Simulation summary

crystal; symmetry; case; method; mean atomic volume [Å^3/atom]
Pt₂NiAgCo₈; No. 10; [010] axis strained uniaxially by +2%; PET-OMat-S (machine-learned potential); 12